rSCAN gives GaAl2P3 (No. 71) a calculated E_gap of 0.00 eV.

r2SCAN gives InB4As2P3 (No. 160) a volume of 14.9 Å³/atom.

HSE06 gives Sr3Bi2 (No. 148) (remark: doubtful: it includes the strain energy of another functional's geometry) a formation energy of -1.05 eV/atom.

PBEsol predicts that ZrRuFeSn (No. 216) has an elastic stiffness coefficient c44 of 102.6 GPa, a ν (Hill average) of 0.280, a v_L (polycrystal) of 5.871 km/s, a transverse sound velocity v_t of the polycrystalline aggregate of 3.244 km/s and an elastic Debye temperature θ_D of 430.9 K.

r2SCAN predicts that CaZn2H3O3F3 (No. 8) has a formation energy of -2.13 eV/atom.

r2SCAN predicts that CoPt5Fe2 (I4/mmm) has a formation energy of -0.29 eV/atom.

DD-r2SCANH predicts that K4HgSb2 (No. 166) has a calculated E_g^dir of 1.980 eV.

r2SCAN gives ordered Sn0.5Si0.5O2 (No. 82) (under an applied pressure of 2.5 GPa) an a-axis lattice constant of 4.975 Å, a lattice parameter c of 7.728 Å, a D_calc of 3.660 g/cm3, an avg. NN distance r_NN of 1.675 Å, a shortest Sn–neighbor distance in the first coordination shell of 1.936 Å and a longest Sn bond length in the first coordination shell of 1.936 Å.